DFT results

freestanding Hf₀.₅Zr₀.₅O₂ membrane with (001) faces and 6 cation layers, derived from the antipolar orthorhombic Pbca polymorph, indexed on a 10.0 × 5.2 × 5.1 Å cell, Hf and Zr in alternate planes, at +3% biaxial strain, bare; r2SCAN+rVV10 (remark: not checked against measurements); cation layer 1–2 spacing (surface layer = 1, avg. of both sides) 2.557 Å; cation layer 2–3 spacing (surface layer = 1, avg. of both sides) 2.508 Å; cation layer 3–4 spacing (surface layer = 1, avg. of both sides) 2.490 Å
unsupported (111) nanosheet comprising 2 cationic layers of orthorhombic Pca21-HfO₂, polar axis c, with 4 H2O taken up on each face and 1 × (H⁺ taken off on the positive face and H⁺ added on the negative face) per 45 Å² cell; r2SCAN+rVV10 (remark: not checked against measurements); cation sublattice layer spacing L1–L2 (L1 at the positive face of the polarization P) 2.934 Å
substrate-free ZrO₂ film 8 cation layers thick, cut parallel to the (101) plane of the non-polar Pbcn crystal, indexed on a 5.0 × 5.6 × 5.2 Å cell, with 2 H2O taken up on each face per 41 Å² cell; r2SCAN+rVV10 (remark: not checked against measurements; the Pbcn crystal isn't quite a minimum; it may have no barrier to the lower form; only metastable); cation layer 1–2 spacing (surface layer = 1, avg. of both sides) 1.555 Å; cation layer 2–3 spacing (surface layer = 1, avg. of both sides) 1.929 Å; cation layer 3–4 spacing (surface layer = 1, avg. of both sides) 1.692 Å; cation layer 4–5 spacing (surface layer = 1, avg. of both sides) 1.905 Å